DFT results

formula & case & method & remark & adsorption energy before reaction (negative if bound) [eV] & ΔE$_{rxn}$ from the separated reactants to the product [eV] \\
\hline
otherwise H-covered Si(001)-2×1 with rebonded SB steps & reaction SiH2Cl2(g) → SiHCl2* + H* (dissociative adsorption) at the two atoms of the upper terrace's last dimer (bare Si and bare Si), 4.73 nm² cell & rev-vdW-DF2//r²SCAN+rVV10 & not checked against measurements & -0.32 & -2.21 \\